[HSE06@PBE] beta-PtI2 [P21/c, #14]: calculated direct gap Eg,dir = 1.852 eV
[DFT (PBE)] Sc2InGaO6 [P-3m1], (10-10) surface, 8.7 Å film: calculated direct gap Eg,dir = 2.156 eV
[HSE03] rhombohedral GeBi2Se2Te2 [R3m, #160], 2D slab, 1-layer: calculated direct gap Eg,dir = 0.869 eV
[HSE06@PBE] α-Ga2O3: calculated direct gap Eg,dir = 4.602 eV; vs experimental value: smallest direct gap 5.32 eV (corundum)
[HSE06@PBE] (0 1 0)-oriented monoclinic GeSiN2O surface [Cc, #9], t_film = 5.6 Å: calculated direct gap Eg,dir = 3.449 eV
[HSE03] Al2TeSe [R3m], sheet, 2 layers: calculated direct gap Eg,dir = 2.385 eV
[DFT (PBE)] (1 0 0)-oriented monoclinic Cu3In2AlO6 surface [C2/m, #12], t_film = 14.3 Å: calculated direct gap Eg,dir = 0.161 eV
[DFT (r2SCAN)] monoclinic Cd2Hg3ZnTe6 [Cm, #8]: calculated direct gap Eg,dir = 0.497 eV
[hybrid DFT (HSE06)] Cd2AsCl [P3m1], (11-20) surface, 6.6 Å film: calculated direct gap Eg,dir = 1.738 eV
[DFT (PBE)] (0 0 1)-oriented cubic NaI surface [Fm-3m, #225], t_film = 12.8 Å: calculated direct gap Eg,dir = 3.704 eV; vs experimental value: bulk NaI (Fm-3m): band gap 5.96 eV (from Wannier series limit, n=1 and 2 lines, optical exciton series)
[DFT (PBE)] (0001)-oriented rhombohedral Y2O3 surface [R-3c, #167], t_film = 5.1 Å: calculated direct gap Eg,dir = 2.382 eV; vs experimental value: bulk Y2O3 (Ia-3): band gap 5.6 eV (approximate)
[PBE0@PBE] rock-salt ZnO [Fm-3m], (001) surface, 10.7 Å film: calculated direct gap Eg,dir = 4.494 eV; vs experimental value: bulk ZnO (P63mc): band gap 3.2 eV (bulk)